Formula & Symmetry & Case & Functional & Remark & Result \\
\hline
gas-phase reaction RhCl(CO)2 → RhCl(CO) + CO & - & - & a collision-limit estimate on ωB97M(2)//PBE0-D3(BJ) with Lindemann falloff & not checked against measurements; spin-orbit coupling is treated only roughly; the products need a change of spin & upper-limit log10 k (k in s⁻¹) at 300 °C with 100 Pa of N2 as bath gas -3.5 \\
pristine Mo(110) & - & methanethiol adsorbed, supercell area of 1.12 nm² & r2SCAN+rVV10 & - & adsorption energy for molecular (undissociated) adsorption, negative if favorable -1.80 eV \\
zinc-blende SiGe & F-43m & selenium substitutional on silicon (Se_Si), alloy with ordered site occupancy, spin-only moment 1 μ_B at charge state +1, 0 μ_B at charge state 0 & DD-r2SCAN & such values missed their lab check & vertical PL energy, conduction band electron captured by the defect at q = +1 0.33 eV; vertical defect-to-conduction-band transition energy, initial charge 0 0.38 eV; vertical emission energy for recombination of a valence band hole with the defect in charge state 0 0.72 eV; vertical photoionization energy for hole emission from charge state +1 0.77 eV \\
C absorbed interstitially just under the Al-terminated RuAl(100) surface & - & energetically most favourable site 2.15–4.3 Å into the slab, at 1.4 C atoms per square nanometre & BEEF-vdW on rescaled rev-vdW-DF2 geometries & the same calculation in rev-vdW-DF2 missed its lab check on pure metals & E_abs(C) relative to gas-phase CH4 minus 2 H2 (negative = energetically favorable) 2.52 eV; ΔE vs. C(ads) 0.02 eV \\